Calculated properties

O5 Pb3 Ti1 (P2$_{1}$), (1 0 1) surface
functional: r²SCAN
ionization potential: 5.53 eV

La1 Mg1 Nb1 O6 Sr1 (Pc), (0 1 0) surface
functional: r²SCAN
ionization potential: 6.54 eV

ZnAuGaSe3 (Cm), (010) surface
functional: r²SCAN+rVV10
ionization potential: 5.61 eV

Ag3 Tb1 Te3 (R$\bar{3}$), (2$\bar{1}$$\bar{1}$3) surface
functional: r²SCAN+rVV10
remark: 4f levels left out
ionization potential: 5.11 eV

Cu2 O7 Sr4 (P2$_{1}$/c), (1 0 0) surface
functional: r²SCAN+rVV10
ionization potential: 3.54 eV

Ca3Al3NbSi2O14 (P321), (10-10) surface
functional: r²SCAN
ionization potential: 6.68 eV

CaGe(BO3)2 (R-3), (10-14) surface
functional: r²SCAN
ionization potential: 6.93 eV

Sr2Sc2(B2O5)(BO3)2 (P-1), (102) surface
functional: r²SCAN
ionization potential: 5.80 eV

As3 Ga5 Se3 (Cm), (0 1 0) surface
functional: r²SCAN
ionization potential: 5.68 eV

ordered ZnGe$_{0.5}$Si$_{0.5}$N$_{2}$ (P2$_{1}$), (1 0 2) surface
functional: r²SCAN
ionization potential: 5.63 eV

Li$_{2}$ZnGeO$_{4}$ (lithium zinc orthogermanate) (Pc), (0 1 0) surface
functional: r²SCAN
ionization potential: 6.45 eV

Au1 P1 S4 (P$\bar{1}$), (1 1 0) surface
functional: r²SCAN+rVV10
ionization potential: 6.04 eV

CdGeN$_{2}$ (cadmium germanium nitride) (Pna2$_{1}$), (1 0 0) surface
functional: r²SCAN
ionization potential: 5.36 eV

O6 Pr3 Tl1 (Ia$\bar{3}$), (1 1 1) surface
functional: r²SCAN
remark: 4f levels left out
ionization potential: 5.38 eV

O4 Sn1 Zr1 (Cmmm), (1 0 0) surface
functional: r²SCAN
ionization potential: 7.67 eV

Ag1 Al5 Se8 (P$\bar{4}$2m), (0 0 1) surface
functional: r²SCAN
ionization potential: 5.29 eV

Cs3IO5 (P4/nmm), (101) surface
functional: r²SCAN
ionization potential: 3.41 eV

Al3 Ca2 F1 O6 (P$\bar{1}$), (1 $\bar{1}$ 0) surface
functional: r²SCAN+rVV10
ionization potential: 6.14 eV

CuAu-ordered In$_{0.5}$Ga$_{0.5}$Sb, (1 1 2) surface
functional: r²SCAN
ionization potential: 4.71 eV

Ag1 Ba1 F1 Se1 (P4/nmm), (1 0 2) surface
functional: r²SCAN+rVV10
ionization potential: 3.96 eV

PbS$_{2}$ (lead disulfide) (P$\bar{3}$m1), (0001) surface
functional: r²SCAN+rVV10
ionization potential: 6.85 eV

Ag1 Ga1 S3 Zn1 (I$\bar{4}$2d), (1 1 0) surface
functional: r²SCAN
ionization potential: 6.21 eV

wallisite (CuPbTlAs2S5), (111) facet
functional: r²SCAN+rVV10
ionization potential: 4.92 eV

LaMnInO5 (Pbam), (201) surface
functional: r²SCAN+U
ionization potential: 5.36 eV